Calculated properties

Crystal  Space group  Functional  Remark  Energy of mixing from Sc2Cd and Sc2Ag in the I4/mmm structure [meV/atom]
Sc-Cd-Ag compound Sc<sub>8</sub>Cd<sub>3</sub>Ag  #12  DFT (LDA)  doubtful: it includes the strain energy of another functional's geometry  12.71